Task: estimate the r²SCAN-D4/SMD//B3LYP-D4 result for Si–C bond cleavage in the low-k organosilicate cluster model Si(OH)₃–CH₃ by OH⁻ with N(CH₃)₄⁺ in aqueous solution (3 additional explicit water molecules, 1 M preassociated etchant, associative pathway) (remark: this method missed its lab check; the change with temperature is unreliable; B3LYP-D4 and ωB97M-V disagree, so the saddle may be misplaced).
Answer: log10(k_Eyring/s⁻¹) per bond at 80 °C with 1 mol/L pre-associated etchant -6.6

Q: What does LAK + Boltzmann transport with a constant mean free path give for hexagonal LaIr₃B₂ (space group P6/mmm) (after r2SCAN structural relaxation) (remark: the same calculation in r2SCAN missed its lab check; so anisotropic that a polycrystal's value can lie far from the mean)?
A: The ordinary Hall effect (OHE) coefficient in a weak a-axis magnetic field at 295 K (negative for electrons) is 1.58 ×10⁻¹⁰ m³/C, the low-field ordinary Hall coefficient RH at 295 K for B ∥ c is 4.64 ×10⁻¹⁰ m³/C and the ordinary ⟨RH⟩ (295 K, B → 0, orientation average) is 2.60 ×10⁻¹⁰ m³/C.

Q: What does PBE0-D3(BJ)//ωB97X-D3(BJ) give for the dipolar dissociation (DD) channel e⁻ + SiBrI₂ → I⁻ + [SiBrI]⁺ + e⁻ (gas phase) (remark: not checked against measurements)?
A: The thermochemical threshold at 0 K is 7.57 eV.

Q: What does HISS give for a Ga vacancy with added H near the interface of amorphous SiO2 on amorphous InGaZnO4 (model 2) (d_int = 2.4 Å (in a-InGaZnO₄, from interface #1)) (remark: one site in one model; shallow levels aren't counted; the defect moves or rebonds away from this site; includes a wider rearrangement of the stack)?
A: The stable charge state at the a-InGaZnO₄ VBM is 2 e and the charge state of lowest formation energy at the conduction band minimum of amorphous InGaZnO₄ is -2 e.

Task: estimate the PBEsol result for the band of the Hf-N stretch of N bonded to two C and Hf (mixed with the skeletal bend at N bonded to two C and Hf; one mode per cell) at the reacting site after the step O-H* + O-Hf(C5H5)(NMe2)2* → (O)2Hf(C5H5)(NMe2)* + HNMe2 (earlier: HfCp(NMe2)3 binds at O-H and loses NMe2 as HNMe2) on amorphous SiO₂ surface model (OH coverage = 4.1 nm⁻²) (1.5 nm² per periodic cell) (remark: such values missed their lab check in r2SCAN+rVV10; one small patch, and a learned potential made the glass; the product may have lower forms; less sure, as it couples to atoms that were held).
Answer: harmonic normal-mode frequency 498 cm⁻¹

Q: What does HSE06 (partly with r²SCAN force constants) + T-matrix and Boltzmann transport give for Zn on Al's site in zinc-blende AlP (space group F-43m) (charge -1, no free-carrier scattering, 1e20 defects/cm³) (remark: the same calculation in r2SCAN missed its lab check on dopants that give free carriers; the defect's scattering is probably a little low)?
A: The κph at 300 K for a 20 nm phonon-boundary scattering length is 11.0 W/m·K, the κph at 300 K for a 100 nm phonon-boundary scattering length is 22.3 W/m·K and the κph at 300 K for a 1000 nm phonon-boundary scattering length is 38.0 W/m·K.

Q: What does r²SCAN+rVV10 give for the reaction Zr(CH3)3* + F* + CH4(g) → Zr(CH3)4* + HF(g) at a top Zr atom (originally bonded to 6 F) on β-ZrF4(-111) (1.80 nm² cell) (remark: not checked against measurements)?
A: The reaction energy for uptake of the ligand is 3.87 eV.

Q: What does r²SCAN-D4//ωB97X-D3(BJ) give for dissociative electron capture by gaseous WO₂S to give WOS + O⁻ (remark: not checked against measurements; a ground state's spin is unsure)?
A: The thermochemical threshold at 0 K is 5.07 eV.

Q: What does r2SCAN give for a Zn atom (neighbours O at 1.93, 1.96, 2.02 and 2.07 Å; nearest metal In at 2.86 Å; 4.72 Å from the defect) at an O vacancy holding one H (charge 0; as H on metal; the missing O was bonded to 2 In and 2 Zn; nearest metals In at 1.8 Å, In at 2.0 Å, In at 2.5 Å, Zn at 2.5 Å and Zn at 2.8 Å) in amorphous In-Ga-Zn oxide (In:Ga:Zn = 5:1:6) (remark: not checked against measurements; a learned potential made the glass; it may ionize in a larger cell; the isotropic part lacks core polarization; this form is never the stable one in HSE06)?
A: The ⁶⁷Zn Fermi contact coupling constant is 15.1 MHz, the ⁶⁷Zn hyperfine tensor eigenvalue closest to zero is 14.3 MHz, the ⁶⁷Zn hyperfine principal value (intermediate in magnitude) is 14.6 MHz and the principal ⁶⁷Zn HFCC (largest in magnitude) is 16.4 MHz.

Q: What does rev-vdW-DF2 give for Re on W's site beside O on Se's site in free-standing monolayer 2H-WSe2 (remark: such values missed their lab check)?
A: The (1+/0) CTL above the VBM is 0.88 eV, the (1+/0) CTL below the CBM is 0.72 eV, the vacuum-referenced (+1/0) charge transition level is -4.43 eV, the (0/1-) CTL above the VBM is 1.64 eV, the (0/1-) CTL below the CBM is -0.04 eV and the vacuum-referenced (0/-1) charge transition level is -3.68 eV.

Task: estimate the B2GP-PLYP-D3(BJ)//ωB97X-D3(BJ) result for gaseous Mo(EtCp)(CO)2⁺ (singlet, rearranged, cation of: dicarbonyl(ethylcyclopentadienyl)molybdenum) (remark: a ground state's spin is unsure).
Answer: electronic energy difference (triplet minus singlet) 0.18 eV

Q: What does HSE06 give for a Ga_Zn-Zn_Ga pair in monoclinic IGZO (space group P2/m) (Ga and Zn ordered in rows, charge +1, spin 1/2, about C1 symmetry, nucleus: O with 3 Zn at 1.96 to 2.01 Å and 1 Ga at 2.01 Å, 2.59 Å from the atom with the most spin)?
A: The l = 1 component of the spin population in the atom's PAW sphere is 0.102 electrons.

Q: What does PBEsol + transition-state theory with r²SCAN vibrations give for orthorhombic titanium disilicide (space group Fddd) (0.2 at% Si above stoichiometry, a = short axis, b = intermediate axis, c = long axis) (remark: the same calculation in r2SCAN missed its lab check on diffusion in compounds; leaves out a mechanism that could be faster; a lower path may exist)?
A: The local Arrhenius slope −kB ∂ln D/∂(1/T) at 300 °C for net-transport, non-tracer D of Si along c is 1.89 eV, the base-10 logarithm of the net-transport diffusion coefficient of silicon along [001], as distinct from its tracer value, in cm²/s at 100 °C is -28.2, the base-10 logarithm of the net-transport diffusion coefficient of silicon along [001], as distinct from its tracer value, in cm²/s at 300 °C is -19.3 and the base-10 logarithm of the net-transport diffusion coefficient of silicon along [001], as distinct from its tracer value, in cm²/s at 400 °C is -16.9.

Task: estimate the r2SCAN result for Cl solute at the bcc Mo Σ13 (510)[001] STGB (sitting substitutionally on Mo positions, solute excess counted as 3.95 solute atoms per nm²).
Answer: shortest Cl–Mo interatomic distance 2.34 Å, Bader charge on the chlorine solute -0.78 e and increase in normal expansion over the pure, solute-free grain boundary 0.11 Å

Task: estimate the rev-vdW-DF2 result for SiBr₃I adsorbed on the Si-terminated (112) surface of tetragonal MoSi₂ (remark: this method missed its lab check; an adsorbate has partly split).
Answer: adsorption energy (negative values indicate binding) -1.05 eV and formation energy (gas-phase reference states: HBr, SiH₄, HI, H₂) -3.95 eV

Q: What does PBEsol (partly with r²SCAN force constants) + T-matrix and Boltzmann transport give for Rh_Ge in diamond-cubic germanium (space group Fd-3m) (N_defect = 1e20 cm^-3, charge state -1, free-carrier scattering omitted) (remark: the same calculation in r2SCAN missed its lab check on dopants that give free carriers; rough, as its electronic state depends on the k-points; the host's gap nearly or wholly closes in this functional; the force constants are rough; sensitive to a small gap between the defect's levels)?
A: The relative decrease in lattice thermal conductivity κL at 300 K is 65 % and the increase in inverse thermal conductivity at 300 K is 37 m K/kW.